Relaxed structures from a DFT study of Ga on Si's site at the Si core of the Frank partial of vacancy type in SiC (P63mc)

They can include metastable forms and reference structures, such as a clean host or a free molecule. Learned potentials proposed many of the starting structures, and made any amorphous part.

The defect in the perfect supercell (C384GaSi383, charge +1), relaxed in r2SCAN:
768
Lattice="15.992 -20.1532 0 15.992 20.1532 0 0 0 12.3107" pbc="T T T"
Ga 15.997 -20.137 0.011
Si 17.763 -17.615 0.004
C 17.78 -15.72 0.001
C 15.992 -13.222 -0.001
C 21.322 -13.226 0
Si 19.545 -12.593 -0.001
C 19.546 -10.699 -0.001
Si 10.661 -10.076 -0.001
Si 15.992 -10.075 -0.001
Si 21.323 -10.076 -0.001
C 10.661 -8.188 -0.001
Si 7.108 -7.559 0
Si 12.438 -7.557 -0.001
Si 17.769 -7.556 -0.001
C 7.108 -5.665 -0.001
Si 5.33 -5.041 -0.001
C 5.332 -3.153 0.001
C 10.661 -3.151 0
Si 3.55 -2.522 0
Si 8.884 -2.52 0
C 3.552 -0.629 0.004
C 8.885 -0.626 0.002
C 14.215 -0.625 0
Si 5.327 -0.002 0.005
Si 10.662 -0.001 0.001
Si 15.992 -0.001 -0.001
C 5.329 1.887 0.002
C 10.661 1.887 0
Si 7.106 2.519 0.002
Si 12.438 2.518 0
C 7.107 4.413 0
C 12.438 4.412 -0.001
Si 5.329 5.038 0
Si 10.66 5.037 -0.001
C 10.661 6.925 -0.001
Si 8.884 7.557 -0.001
C 19.546 9.449 -0.001
C 8.884 9.45 -0.001
Si 10.661 10.074 -0.001
Si 15.992 10.072 -0.001
Si 21.323 10.073 -0.001
C 21.323 11.961 -0.001
Si 17.768 12.592 0
C 17.768 14.485 -0.001
C 15.992 17.007 0
Si 15.109 -17.615 1.535
C 15.099 -15.72 1.548
Si 13.326 -15.108 1.538
Si 18.659 -15.107 1.538
C 13.324 -13.221 1.537
C 18.659 -13.22 1.541
Si 11.549 -12.593 1.536
Si 16.88 -12.592 1.537
C 11.549 -10.699 1.537
C 16.88 -10.697 1.538
C 22.211 -10.701 1.538
Si 7.996 -10.078 1.538
Si 13.326 -10.075 1.538
Si 18.657 -10.075 1.539
C 7.996 -8.19 1.538
C 13.326 -8.187 1.538
C 18.657 -8.187 1.537
C 23.988 -8.19 1.537
Si 9.773 -7.558 1.538
Si 15.103 -7.556 1.538
Si 20.434 -7.557 1.538
Si 25.765 -7.56 1.537
C 9.773 -5.663 1.538
C 15.103 -5.662 1.537
C 20.434 -5.663 1.536
C 25.765 -5.665 1.536
Si 7.995 -5.04 1.538
Si 13.326 -5.039 1.537
Si 18.657 -5.039 1.536
Si 23.988 -5.04 1.535
C 2.672 -3.163 1.541
C 7.997 -3.152 1.539
C 13.326 -3.15 1.538
C 18.657 -3.15 1.537
C 23.988 -3.152 1.536
C 29.315 -3.164 1.541
Si 6.219 -2.52 1.539
Si 11.55 -2.519 1.538
Si 16.88 -2.519 1.537
Si 22.211 -2.52 1.535
Si 27.541 -2.52 1.535
C 6.221 -0.626 1.542
C 11.55 -0.625 1.539
C 16.881 -0.625 1.538
C 22.211 -0.626 1.536
C 27.529 -0.627 1.543
Si 7.997 -0.001 1.541
Si 13.327 -0.001 1.539
Si 18.658 -0.001 1.538
Si 23.988 0 1.537
Si 29.317 -0.003 1.535
C 2.664 1.888 1.54
C 7.996 1.887 1.54
C 13.326 1.887 1.538
C 18.658 1.887 1.537
C 23.988 1.887 1.536
C 29.321 1.889 1.535
Si 4.439 2.519 1.542
Si 9.773 2.519 1.539
Si 15.104 2.518 1.538
Si 20.434 2.518 1.537
Si 25.766 2.519 1.536
C 4.444 4.415 1.54
C 9.772 4.412 1.538
C 15.103 4.412 1.537
C 20.434 4.412 1.536
C 25.765 4.414 1.536
Si 7.995 5.038 1.538
Si 13.326 5.036 1.537
Si 18.657 5.036 1.536
Si 23.989 5.037 1.536
C 7.995 6.926 1.538
C 13.326 6.924 1.538
C 18.657 6.924 1.537
C 23.988 6.925 1.537
Si 6.218 7.558 1.538
Si 11.549 7.555 1.537
Si 16.88 7.555 1.537
Si 22.211 7.556 1.537
C 11.549 9.449 1.538
C 16.881 9.448 1.538
C 22.211 9.45 1.538
Si 7.996 10.075 1.538
Si 13.327 10.073 1.538
Si 18.657 10.073 1.538
C 13.326 11.96 1.537
C 18.658 11.96 1.538
Si 15.104 12.592 1.537
Si 20.435 12.592 1.539
C 15.103 14.485 1.537
C 20.437 14.484 1.538
Si 13.326 15.107 1.536
Si 18.659 15.109 1.538
Si 16.887 17.637 1.548
C 0.94 -0.664 1.625
Si 2.667 -0.007 1.558
C 15.992 -18.265 3.075
Si 17.768 -17.633 3.078
C 17.769 -15.736 3.077
Si 15.991 -15.107 3.077
C 10.661 -13.226 3.076
C 15.994 -13.22 3.079
C 21.323 -13.226 3.078
Si 14.215 -12.592 3.076
Si 19.546 -12.592 3.078
C 8.884 -10.702 3.076
C 14.215 -10.698 3.077
C 19.546 -10.698 3.078
Si 10.661 -10.077 3.077
Si 15.992 -10.075 3.077
Si 21.323 -10.076 3.077
C 10.661 -8.188 3.077
C 15.992 -8.187 3.076
C 21.323 -8.188 3.076
Si 7.108 -7.559 3.077
Si 12.438 -7.557 3.077
Si 17.769 -7.556 3.077
Si 23.099 -7.558 3.076
C 7.108 -5.665 3.077
C 12.438 -5.662 3.076
C 17.768 -5.662 3.076
C 23.099 -5.664 3.075
Si 5.33 -5.041 3.077
Si 10.661 -5.039 3.076
Si 15.992 -5.038 3.075
Si 21.323 -5.039 3.074
Si 26.653 -5.042 3.074
C 5.333 -3.153 3.079
C 10.662 -3.151 3.078
C 15.992 -3.15 3.076
C 21.323 -3.151 3.075
C 26.652 -3.154 3.075
Si 3.556 -2.519 3.077
Si 8.884 -2.52 3.078
Si 14.215 -2.519 3.076
Si 19.546 -2.519 3.075
Si 24.876 -2.52 3.074
C 3.573 -0.626 3.09
C 8.886 -0.625 3.079
C 14.215 -0.625 3.077
C 19.546 -0.625 3.076
C 24.873 -0.626 3.076
C 30.209 -0.629 3.074
Si 0.013 -0.006 3.084
Si 5.338 -0.001 3.086
Si 10.662 -0.001 3.079
Si 15.992 -0.001 3.077
Si 21.323 -0.001 3.076
Si 26.651 0.001 3.08
C 5.332 1.888 3.08
C 10.661 1.887 3.078
C 15.992 1.887 3.076
C 21.323 1.887 3.075
C 26.653 1.888 3.075
Si 7.108 2.52 3.079
Si 12.438 2.518 3.077
Si 17.769 2.518 3.076
Si 23.1 2.519 3.075
Si 28.433 2.52 3.074
C 7.108 4.414 3.078
C 12.438 4.412 3.077
C 17.769 4.412 3.076
C 23.1 4.413 3.075
C 28.429 4.415 3.076
Si 5.33 5.038 3.078
Si 10.661 5.037 3.076
Si 15.992 5.036 3.076
Si 21.323 5.037 3.075
Si 26.654 5.038 3.074
C 10.661 6.925 3.077
C 15.992 6.923 3.076
C 21.323 6.925 3.076
Si 8.884 7.556 3.076
Si 14.215 7.555 3.076
Si 19.546 7.555 3.076
Si 24.876 7.557 3.075
C 14.215 9.448 3.076
C 19.546 9.449 3.077
C 8.884 9.45 3.076
Si 10.661 10.073 3.077
Si 15.992 10.072 3.077
Si 21.323 10.074 3.077
C 10.66 11.961 3.075
C 15.992 11.96 3.076
C 21.323 11.961 3.077
Si 12.438 12.591 3.077
Si 17.769 12.592 3.078
C 12.437 14.483 3.076
C 17.769 14.485 3.077
Si 15.99 15.108 3.077
C 15.99 16.989 3.082
Si 14.216 17.631 3.071
Si 15.106 -17.633 4.614
C 15.104 -15.737 4.616
Si 13.327 -15.114 4.613
Si 18.656 -15.114 4.615
C 13.327 -13.225 4.615
C 18.658 -13.225 4.617
Si 11.55 -12.595 4.614
Si 16.881 -12.591 4.616
C 11.55 -10.7 4.615
C 16.881 -10.698 4.616
C 22.211 -10.701 4.616
Si 7.996 -10.078 4.616
Si 13.327 -10.076 4.616
Si 18.658 -10.075 4.616
C 7.996 -8.19 4.616
C 13.326 -8.187 4.615
C 18.657 -8.187 4.615
C 23.988 -8.19 4.614
Si 9.773 -7.558 4.616
Si 15.103 -7.556 4.616
Si 20.434 -7.557 4.615
Si 25.765 -7.56 4.615
C 9.773 -5.663 4.616
C 15.103 -5.662 4.615
C 20.434 -5.663 4.614
C 25.764 -5.666 4.613
Si 7.995 -5.04 4.616
Si 13.326 -5.039 4.615
Si 18.657 -5.039 4.614
Si 23.988 -5.041 4.613
C 2.665 -3.152 4.617
C 7.997 -3.152 4.617
C 13.327 -3.15 4.616
C 18.657 -3.15 4.614
C 23.987 -3.152 4.613
C 29.318 -3.155 4.614
Si 6.22 -2.52 4.617
Si 11.55 -2.519 4.616
Si 16.88 -2.519 4.614
Si 22.21 -2.52 4.613
Si 27.542 -2.521 4.612
C 0.888 -0.626 4.63
C 6.226 -0.626 4.622
C 11.55 -0.625 4.617
C 16.881 -0.625 4.615
C 22.21 -0.626 4.614
C 27.541 -0.626 4.614
Si 2.667 -0.002 4.621
Si 8 -0.001 4.62
Si 13.327 -0.001 4.617
Si 18.657 -0.001 4.615
Si 23.987 0 4.616
Si 29.322 -0.002 4.613
C 2.665 1.888 4.618
C 7.997 1.887 4.618
C 13.326 1.887 4.616
C 18.657 1.887 4.614
C 23.988 1.888 4.613
C 29.319 1.887 4.613
Si 4.442 2.519 4.618
Si 9.773 2.519 4.617
Si 15.104 2.518 4.616
Si 20.434 2.519 4.614
Si 25.766 2.52 4.614
C 4.442 4.414 4.617
C 9.773 4.413 4.616
C 15.103 4.412 4.615
C 20.434 4.412 4.614
C 25.765 4.414 4.614
Si 7.995 5.038 4.616
Si 13.326 5.036 4.615
Si 18.657 5.036 4.614
Si 23.988 5.038 4.613
C 7.996 6.926 4.616
C 13.326 6.924 4.615
C 18.657 6.924 4.615
C 23.988 6.926 4.615
Si 6.219 7.558 4.616
Si 11.549 7.555 4.615
Si 16.88 7.555 4.614
Si 22.211 7.556 4.614
C 11.549 9.449 4.615
C 16.881 9.448 4.615
C 22.211 9.45 4.615
Si 7.996 10.075 4.616
Si 13.327 10.072 4.615
Si 18.658 10.073 4.616
C 13.326 11.959 4.615
C 18.658 11.961 4.616
Si 15.103 12.59 4.616
Si 20.434 12.593 4.616
C 15.102 14.482 4.616
C 20.434 14.488 4.616
Si 13.326 15.11 4.613
Si 18.656 15.113 4.615
Si 16.878 17.634 4.615
C 15.991 -18.264 6.154
Si 17.768 -17.634 6.157
C 17.769 -15.739 6.155
Si 15.992 -15.114 6.154
C 10.662 -13.227 6.153
C 15.993 -13.225 6.154
C 21.323 -13.227 6.155
Si 14.215 -12.594 6.153
Si 19.546 -12.594 6.154
C 8.884 -10.702 6.154
C 14.215 -10.699 6.154
C 19.546 -10.7 6.154
Si 10.661 -10.077 6.155
Si 15.992 -10.075 6.155
Si 21.323 -10.077 6.155
C 10.661 -8.189 6.154
C 15.992 -8.187 6.154
C 21.322 -8.188 6.154
Si 7.107 -7.559 6.155
Si 12.438 -7.557 6.155
Si 17.768 -7.556 6.154
Si 23.099 -7.558 6.154
C 7.107 -5.664 6.155
C 12.438 -5.663 6.154
C 17.768 -5.662 6.153
C 23.099 -5.664 6.152
Si 5.329 -5.04 6.154
Si 10.661 -5.039 6.154
Si 15.992 -5.038 6.153
Si 21.322 -5.039 6.152
Si 26.653 -5.042 6.151
C 5.331 -3.152 6.156
C 10.662 -3.151 6.155
C 15.992 -3.15 6.154
C 21.322 -3.151 6.152
C 26.652 -3.153 6.151
Si 3.552 -2.52 6.155
Si 8.885 -2.52 6.155
Si 14.215 -2.519 6.154
Si 19.545 -2.519 6.152
Si 24.876 -2.52 6.151
C 3.557 -0.626 6.159
C 8.888 -0.626 6.158
C 14.215 -0.625 6.155
C 19.545 -0.625 6.153
C 24.876 -0.626 6.152
C 30.205 -0.627 6.152
Si -0.001 0 6.156
Si 5.333 -0.001 6.159
Si 10.663 -0.001 6.157
Si 15.992 -0.001 6.155
Si 21.322 -0.001 6.153
Si 26.654 -0.001 6.153
C 5.331 1.888 6.157
C 10.662 1.887 6.155
C 15.992 1.887 6.154
C 21.323 1.887 6.152
C 26.654 1.887 6.151
Si 7.108 2.519 6.157
Si 12.439 2.518 6.155
Si 17.769 2.518 6.154
Si 23.099 2.519 6.153
Si 28.432 2.519 6.154
C 7.107 4.413 6.155
C 12.438 4.412 6.154
C 17.769 4.412 6.153
C 23.099 4.413 6.152
C 28.43 4.414 6.153
Si 5.329 5.038 6.155
Si 10.661 5.037 6.154
Si 15.992 5.036 6.153
Si 21.322 5.037 6.152
Si 26.654 5.038 6.152
C 10.661 6.924 6.154
C 15.992 6.923 6.154
C 21.323 6.925 6.154
Si 8.884 7.557 6.154
Si 14.215 7.555 6.154
Si 19.546 7.555 6.153
Si 24.877 7.557 6.153
C 14.215 9.448 6.154
C 19.546 9.449 6.154
C 8.884 9.45 6.154
Si 10.661 10.073 6.154
Si 15.992 10.072 6.154
Si 21.323 10.074 6.155
C 10.661 11.961 6.153
C 15.992 11.959 6.154
C 21.323 11.962 6.154
Si 12.438 12.592 6.154
Si 17.769 12.592 6.155
C 12.437 14.486 6.152
C 17.768 14.487 6.154
Si 15.99 15.11 6.153
C 15.99 16.997 6.154
Si 14.214 17.632 6.151
Si 15.105 -17.633 7.697
C 15.103 -15.738 7.692
Si 13.327 -15.114 7.691
Si 18.656 -15.114 7.694
C 13.327 -13.226 7.692
C 18.658 -13.225 7.693
Si 11.55 -12.595 7.692
Si 16.881 -12.592 7.692
C 11.55 -10.7 7.693
C 16.881 -10.698 7.692
C 22.211 -10.701 7.693
Si 7.996 -10.078 7.693
Si 13.327 -10.076 7.693
Si 18.658 -10.075 7.693
C 7.996 -8.19 7.693
C 13.326 -8.187 7.693
C 18.657 -8.187 7.692
C 23.987 -8.19 7.692
Si 9.773 -7.558 7.693
Si 15.103 -7.556 7.693
Si 20.434 -7.557 7.693
Si 25.765 -7.56 7.692
C 9.773 -5.663 7.693
C 15.103 -5.662 7.693
C 20.434 -5.663 7.692
C 25.764 -5.666 7.69
Si 7.995 -5.04 7.693
Si 13.326 -5.039 7.692
Si 18.657 -5.039 7.691
Si 23.988 -5.041 7.69
C 2.664 -3.153 7.695
C 7.997 -3.152 7.695
C 13.327 -3.15 7.693
C 18.657 -3.15 7.692
C 23.987 -3.152 7.69
C 29.316 -3.155 7.689
Si 6.219 -2.52 7.694
Si 11.55 -2.519 7.693
Si 16.88 -2.519 7.692
Si 22.21 -2.52 7.69
Si 27.541 -2.521 7.689
C 0.887 -0.627 7.68
C 6.223 -0.626 7.695
C 11.551 -0.625 7.695
C 16.881 -0.625 7.693
C 22.209 -0.626 7.691
C 27.54 -0.627 7.689
Si 2.664 -0.001 7.698
Si 7.999 0 7.697
Si 13.327 -0.001 7.695
Si 18.657 -0.001 7.693
Si 23.986 -0.001 7.69
Si 29.319 -0.002 7.694
C 2.664 1.888 7.696
C 7.996 1.887 7.695
C 13.327 1.887 7.694
C 18.658 1.887 7.692
C 23.988 1.887 7.69
C 29.318 1.887 7.691
Si 4.441 2.519 7.696
Si 9.773 2.519 7.695
Si 15.104 2.518 7.693
Si 20.434 2.519 7.692
Si 25.765 2.52 7.691
C 4.442 4.414 7.694
C 9.773 4.413 7.694
C 15.103 4.412 7.693
C 20.434 4.412 7.692
C 25.764 4.414 7.691
Si 7.995 5.038 7.693
Si 13.326 5.036 7.693
Si 18.657 5.036 7.692
Si 23.988 5.038 7.691
C 7.996 6.925 7.694
C 13.326 6.924 7.693
C 18.657 6.924 7.693
C 23.988 6.926 7.692
Si 6.219 7.558 7.693
Si 11.549 7.555 7.693
Si 16.88 7.555 7.692
Si 22.211 7.556 7.692
C 11.549 9.449 7.693
C 16.881 9.448 7.693
C 22.211 9.45 7.693
Si 7.996 10.075 7.693
Si 13.326 10.072 7.693
Si 18.657 10.073 7.693
C 13.326 11.959 7.691
C 18.657 11.961 7.693
Si 15.103 12.59 7.692
Si 20.434 12.593 7.694
C 15.101 14.482 7.69
C 20.434 14.488 7.693
Si 13.325 15.11 7.689
Si 18.655 15.112 7.693
Si 16.877 17.632 7.691
C 15.99 -18.265 9.233
Si 17.766 -17.633 9.237
C 17.768 -15.736 9.234
Si 15.99 -15.108 9.23
C 10.661 -13.226 9.231
C 15.993 -13.22 9.23
C 21.323 -13.226 9.232
Si 14.215 -12.592 9.231
Si 19.546 -12.592 9.231
C 8.884 -10.702 9.232
C 14.215 -10.698 9.231
C 19.546 -10.699 9.231
Si 10.661 -10.076 9.232
Si 15.992 -10.075 9.232
Si 21.323 -10.076 9.232
C 10.661 -8.188 9.232
C 15.992 -8.187 9.231
C 21.323 -8.188 9.231
Si 7.107 -7.559 9.232
Si 12.438 -7.557 9.232
Si 17.769 -7.556 9.232
Si 23.1 -7.558 9.231
C 7.108 -5.665 9.232
C 12.438 -5.663 9.232
C 17.769 -5.662 9.231
C 23.099 -5.664 9.23
Si 5.329 -5.041 9.232
Si 10.661 -5.039 9.232
Si 15.992 -5.038 9.231
Si 21.323 -5.039 9.23
Si 26.653 -5.042 9.228
C 5.332 -3.153 9.233
C 10.661 -3.151 9.233
C 15.992 -3.15 9.232
C 21.323 -3.151 9.23
C 26.651 -3.154 9.227
Si 3.553 -2.52 9.232
Si 8.884 -2.52 9.233
Si 14.215 -2.519 9.232
Si 19.546 -2.519 9.23
Si 24.875 -2.521 9.228
C 3.567 -0.627 9.229
C 8.885 -0.625 9.235
C 14.216 -0.625 9.233
C 19.546 -0.625 9.231
C 24.87 -0.626 9.226
C 30.205 -0.631 9.23
Si 0.006 -0.004 9.23
Si 5.337 0.001 9.236
Si 10.662 -0.001 9.235
Si 15.992 -0.001 9.233
Si 21.323 -0.001 9.231
Si 26.647 0 9.225
C 5.331 1.888 9.234
C 10.661 1.887 9.233
C 15.992 1.887 9.232
C 21.323 1.887 9.23
C 26.652 1.888 9.228
Si 7.108 2.52 9.235
Si 12.438 2.518 9.233
Si 17.769 2.518 9.232
Si 23.1 2.519 9.231
Si 28.432 2.519 9.233
C 7.108 4.413 9.233
C 12.438 4.412 9.232
C 17.769 4.412 9.231
C 23.1 4.413 9.23
C 28.429 4.415 9.23
Si 5.329 5.038 9.232
Si 10.661 5.037 9.232
Si 15.992 5.036 9.231
Si 21.323 5.037 9.23
Si 26.654 5.038 9.229
C 10.661 6.924 9.232
C 15.992 6.923 9.232
C 21.323 6.925 9.231
Si 8.884 7.556 9.232
Si 14.215 7.555 9.231
Si 19.546 7.555 9.231
Si 24.876 7.557 9.231
C 14.215 9.448 9.232
C 19.546 9.449 9.232
C 8.884 9.45 9.232
Si 10.661 10.073 9.232
Si 15.992 10.072 9.232
Si 21.323 10.074 9.232
C 10.66 11.961 9.231
C 15.992 11.96 9.231
C 21.323 11.962 9.232
Si 12.438 12.591 9.23
Si 17.769 12.592 9.232
C 12.436 14.483 9.228
C 17.768 14.484 9.232
Si 15.989 15.106 9.228
C 15.987 16.987 9.225
Si 14.213 17.628 9.228
C 0.936 -0.668 10.678
Si 15.107 -17.616 10.777
C 15.098 -15.72 10.761
Si 13.326 -15.108 10.767
Si 18.658 -15.108 10.771
C 13.324 -13.22 10.77
C 18.659 -13.221 10.769
Si 11.549 -12.593 10.77
Si 16.88 -12.592 10.77
C 11.548 -10.699 10.77
C 16.88 -10.698 10.771
C 22.211 -10.701 10.771
Si 7.996 -10.078 10.771
Si 13.326 -10.075 10.771
Si 18.657 -10.075 10.771
C 7.996 -8.19 10.771
C 13.326 -8.187 10.77
C 18.657 -8.187 10.77
C 23.988 -8.19 10.77
Si 9.773 -7.558 10.771
Si 15.103 -7.556 10.771
Si 20.434 -7.557 10.771
Si 25.765 -7.56 10.77
C 9.773 -5.663 10.771
C 15.103 -5.662 10.77
C 20.434 -5.663 10.769
C 25.765 -5.665 10.768
Si 7.995 -5.04 10.771
Si 13.326 -5.038 10.77
Si 18.657 -5.039 10.769
Si 23.988 -5.04 10.768
C 2.671 -3.164 10.772
C 7.996 -3.152 10.772
C 13.326 -3.15 10.771
C 18.657 -3.15 10.77
C 23.988 -3.152 10.768
C 29.314 -3.166 10.762
Si 6.218 -2.52 10.772
Si 11.55 -2.519 10.771
Si 16.881 -2.519 10.77
Si 22.211 -2.52 10.768
Si 27.54 -2.521 10.764
C 6.22 -0.626 10.775
C 11.55 -0.625 10.772
C 16.881 -0.625 10.771
C 22.211 -0.626 10.769
C 27.523 -0.627 10.757
Si 2.664 -0.003 10.773
Si 7.997 -0.001 10.775
Si 13.327 -0.001 10.772
Si 18.658 -0.001 10.771
Si 23.988 -0.001 10.768
Si 29.309 -0.005 10.773
C 2.662 1.889 10.774
C 7.995 1.887 10.773
C 13.326 1.887 10.771
C 18.658 1.887 10.77
C 23.988 1.887 10.768
C 29.319 1.888 10.768
Si 4.439 2.52 10.775
Si 9.773 2.519 10.773
Si 15.104 2.518 10.771
Si 20.434 2.518 10.77
Si 25.766 2.519 10.769
C 4.443 4.415 10.771
C 9.772 4.412 10.771
C 15.103 4.412 10.77
C 20.434 4.412 10.77
C 25.765 4.414 10.769
Si 7.995 5.038 10.771
Si 13.326 5.036 10.77
Si 18.657 5.036 10.769
Si 23.989 5.037 10.769
C 7.995 6.925 10.771
C 13.326 6.924 10.771
C 18.657 6.924 10.77
C 23.988 6.925 10.77
Si 6.218 7.558 10.771
Si 11.549 7.555 10.77
Si 16.88 7.555 10.77
Si 22.211 7.556 10.77
C 11.549 9.449 10.771
C 16.881 9.448 10.77
C 22.211 9.45 10.77
Si 7.996 10.075 10.771
Si 13.327 10.073 10.771
Si 18.657 10.073 10.771
C 13.326 11.96 10.769
C 18.657 11.961 10.771
Si 15.104 12.592 10.771
Si 20.435 12.592 10.772
C 15.103 14.484 10.77
C 20.436 14.484 10.771
Si 13.325 15.107 10.765
Si 18.657 15.108 10.771
Si 16.883 17.632 10.754
C 15.991 -18.153 12.308
Si 15.991 -15.114 12.308
C 10.661 -13.226 12.309
Si 14.215 -12.592 12.308
C 8.884 -10.702 12.309
C 14.215 -10.698 12.309
C 15.992 -8.186 12.309
C 21.323 -8.188 12.309
Si 23.1 -7.558 12.309
C 12.438 -5.662 12.309
C 17.769 -5.662 12.309
C 23.1 -5.664 12.308
Si 10.661 -5.039 12.309
Si 15.992 -5.038 12.308
Si 21.323 -5.039 12.308
Si 26.654 -5.041 12.306
C 15.992 -3.15 12.309
C 21.323 -3.151 12.308
C 26.653 -3.153 12.307
Si 14.215 -2.519 12.309
Si 19.546 -2.519 12.308
Si 24.877 -2.52 12.306
C 30.1 -0.668 12.303
C 19.546 -0.625 12.309
C 24.874 -0.626 12.307
Si 21.323 -0.001 12.309
Si 26.655 -0.001 12.307
C 15.992 1.887 12.309
C 21.323 1.887 12.308
C 26.654 1.888 12.307
Si 17.769 2.518 12.309
Si 23.1 2.519 12.308
Si 28.435 2.52 12.308
C 17.769 4.412 12.309
C 23.1 4.413 12.308
C 28.432 4.417 12.308
Si 15.992 5.036 12.309
Si 21.323 5.037 12.308
Si 26.655 5.039 12.307
C 15.992 6.923 12.309
C 21.323 6.924 12.309
Si 14.215 7.555 12.309
Si 19.546 7.555 12.309
Si 24.876 7.557 12.308
C 14.215 9.448 12.309
C 10.661 11.961 12.308
C 15.992 11.959 12.309
Si 12.438 12.592 12.309
C 12.437 14.484 12.308
Si 15.991 15.118 12.308
Si 14.198 17.633 12.302
